First-principles data

r²SCAN+rVV10 run on orthorhombic MgVO3 (Cmcm), (010) surface, slab thickness = 5.1 Å finished: net spin moment = 0.20 Bohr magnetons per atom
DFT-LDA run on tetragonal TiCo3Al2 (P4/mmm) finished: net spin moment = 0.05 Bohr magnetons per atom
vdW-DF2 run on orthorhombic AgCoF4 (Cmmm), (010) surface, slab thickness = 14.5 Å (remark: not the ground state) finished: net spin moment = 0.44 Bohr magnetons per atom
GGA-PBEsol run on tetragonal Ti3FeCoIr (I4/mmm) finished: net spin moment = 0.26 Bohr magnetons per atom
BEEF-vdW run on MoMn2B4 (Immm), (100) surface, 4.5 Å film finished: net spin moment = 0.64 Bohr magnetons per atom
r²SCAN run on AlB2-type TbB2 finished: net spin moment = 2.17 Bohr magnetons per atom
HSE run on Mn4Fe2PtNi3 (P4mm), (110) surface, 4.0 Å film finished: net spin moment = 2.64 Bohr magnetons per atom
HSE run on monoclinic FeCo8 (C2/m) finished: net spin moment = 1.99 Bohr magnetons per atom
HSE03 run on tetragonal Co2PtNi2 (I4/mmm), (110) surface, slab thickness = 5.5 Å (remark: doubtful: the run may have ended in a false, metastable or unconverged electronic or spin state) finished: net spin moment = 1.26 Bohr magnetons per atom
r²SCAN run on tetragonal ScTi2Co3 (P4/mmm) finished: net spin moment = 0.34 Bohr magnetons per atom
GGA-PBEsol run on trigonal Co7Ni2 (P-31m), (11-20) surface, slab thickness = 8.5 Å finished: net spin moment = 1.47 Bohr magnetons per atom
HSE run on VSnGe (P3212) finished: net spin moment = 0.33 Bohr magnetons per atom
r²SCAN+rVV10 run on tetragonal FeCoNi3 (I4mm), (110) surface, slab thickness = 5.2 Å finished: net spin moment = 1.47 Bohr magnetons per atom
GGA-PBEsol run on Ta2MnFe (Fm-3m), (110) surface, 6.4 Å film finished: net spin moment = 0.20 Bohr magnetons per atom
GGA-PBEsol run on monoclinic VAu5 (P2/m) finished: net spin moment = 0.44 Bohr magnetons per atom
GGA-PBEsol run on face-centered cubic Tm finished: net spin moment = 1.00 Bohr magnetons per atom; vs lab value: Tm (phase not stated): saturation moment per atom = 7.14 μB (single crystal, 0 K, low-temperature saturation in applied field)
GGA-PBEsol run on MnPt2Al4 (R-3m), (0001) surface, 13.5 Å film finished: net spin moment = 0.30 Bohr magnetons per atom
DFT-LDA run on tetragonal FeCo4 (I4/m) finished: net spin moment = 1.94 Bohr magnetons per atom; vs lab value: Fe0.2Co0.8 (alloy): saturation moment per atom = 1.95 μB
vdW-DF2 run on rhombohedral SrNiO3 (R-3m) finished: net spin moment = 0.17 Bohr magnetons per atom
DFT-LDA run on orthorhombic Hf2WTiO8 (Imm2), (100) surface, slab thickness = 10.0 Å finished: net spin moment = 0.01 Bohr magnetons per atom
r²SCAN run on cubic Co2FeSi (Pm-3m) finished: net spin moment = 1.44 Bohr magnetons per atom; vs lab value: Co2FeSi (Fm-3m): saturation moment per atom = 1.49 μB (at 4.2 or 5 K)
r²SCAN run on trigonal FeCo3Pd2 (P-3m1), (10-10) surface, slab thickness = 9.0 Å finished: net spin moment = 1.56 Bohr magnetons per atom
DFT-LDA run on CoMnS3 (P21/m), (010) surface, 9.8 Å film (remark: doubtful) finished: net spin moment = 0.22 Bohr magnetons per atom
r²SCAN run on cubic CeAgCd2 (Fm-3m), (110) surface, slab thickness = 5.0 Å finished: net spin moment = 0.29 Bohr magnetons per atom
HSE run on triclinic Fe2CoPt5Ni4 (P1) finished: net spin moment = 1.23 Bohr magnetons per atom
r²SCAN run on MnAu2Zn, (110) slab, about 9 Å thick, with palladium in place of the outermost gold finished: net spin moment = 1.14 Bohr magnetons per atom
r²SCAN+rVV10 run on triclinic NiV2F12 (P-1) finished: net spin moment = 0.13 Bohr magnetons per atom
BEEF-vdW run on tetragonal U2Ir2Sn (P4/mbm), (100) surface, slab thickness = 3.8 Å finished: net spin moment = 0.84 Bohr magnetons per atom
r²SCAN+rVV10 run on Co2Ni (I41/amd), (001) surface, 10.3 Å film finished: net spin moment = 1.47 Bohr magnetons per atom
BEEF-vdW run on Fe2NiTe2 (Ibam) finished: net spin moment = 1.15 Bohr magnetons per atom
HSE run on orthorhombic Fe5PtPdNi3 (Amm2), (010) surface, slab thickness = 7.2 Å finished: net spin moment = 1.91 Bohr magnetons per atom
DFT-LDA run on cubic K2VBr6 (Fm-3m), (111) surface, slab thickness = 17.6 Å finished: net spin moment = 0.11 Bohr magnetons per atom